| Compound | Symmetry | Case | Functional | Remark | Result |
|---|---|---|---|---|---|
| CrAu2 intermetallic | I4/mmm | +1.2% [001] uniaxial strain | DFT (PBEsol) | - | a-axis length 3.378 Å; c lattice constant 8.538 Å; volumetric mass density 15.21 g/cm³; average nearest-neighbor distance ⟨dNN⟩ 2.765 Å; shortest Au–neighbor distance in the first coordination shell 2.765 Å; longest Au–neighbour distance in the first coordination sphere 2.876 Å |
| Co2NiAl5 intermetallic | R-3m | - | DFT (PBEsol) | - | a-axis length 2.707 Å; c lattice constant 51.24 Å; volumetric mass density 4.773 g/cm³; average nearest-neighbor distance ⟨dNN⟩ 2.542 Å; shortest Co–neighbor distance in the first coordination shell 2.436 Å; longest Co–neighbour distance in the first coordination sphere 2.707 Å |
| Zn2Sb2O7 | C2/m | +1.2% [001] uniaxial strain | HSE06 hybrid DFT | - | a-axis length 6.197 Å; cell parameter along the b axis 9.608 Å; c lattice constant 5.412 Å; volumetric mass density 5.019 g/cm³; average nearest-neighbor distance ⟨dNN⟩ 1.926 Å; shortest Sb–neighbor distance in the first coordination shell 1.893 Å |
| Hf2V3Rh | R-3m | +0.5% biaxial strain in the (0001) plane | r2SCAN meta-GGA | - | a-axis length 5.158 Å; c lattice constant 12.65 Å; volumetric mass density 10.47 g/cm³; average nearest-neighbor distance ⟨dNN⟩ 2.728 Å; shortest Hf–neighbor distance in the first coordination shell 3.024 Å; longest Hf–neighbour distance in the first coordination sphere 3.160 Å |
| ScNiO3 | Pnma | no spin | r2SCAN meta-GGA | - | a-axis length 5.364 Å; cell parameter along the b axis 7.112 Å; c lattice constant 4.961 Å; volumetric mass density 5.322 g/cm³; average nearest-neighbor distance ⟨dNN⟩ 1.948 Å |
| manganese cobalt selenide MnCoSe2 | P-4m2 | - | rVV10 | doubtful | a-axis length 3.767 Å; c lattice constant 5.568 Å; volumetric mass density 5.712 g/cm³; average nearest-neighbor distance ⟨dNN⟩ 2.391 Å |
| Zr4N4BrClI2 | Fmm2 | - | HSE06+D3 | - | a-axis length 7.282 Å; cell parameter along the b axis 8.187 Å; c lattice constant 18.45 Å; volumetric mass density 4.772 g/cm³; average nearest-neighbor distance ⟨dNN⟩ 2.364 Å |
| Pb3Ag2Zn2P4 | P-3m1 | - | r2SCAN meta-GGA | - | a-axis length 4.230 Å; c lattice constant 15.48 Å; volumetric mass density 7.558 g/cm³; average nearest-neighbor distance ⟨dNN⟩ 2.646 Å |